Computed values

## MgZnIn4O8 (space group No. 160), Cd substituting for In (Cd_In) (4-fold site), 25% Cd substitution
B3LYP results
computed HOMO-LUMO gap: 0.000 eV
total spin magnetic moment of the cell: 1 Bohr magnetons
maximum local spin moment: 0.185 Bohr magnetons

## In7AsSb6 (space group No. 119)
HSE06 hybrid DFT results
computed HOMO-LUMO gap: 0.198 eV

## alpha-NiMoO4 (space group C2/m), Sb substituting for Ni (site 2 of 2), 1 in 4
HISS results
computed HOMO-LUMO gap: 0.000 eV
total spin magnetic moment of the cell: 5 Bohr magnetons
maximum local spin moment: 1.778 Bohr magnetons

## InGa3N2As2 (space group No. 160)
HISS results
computed HOMO-LUMO gap: 0.000 eV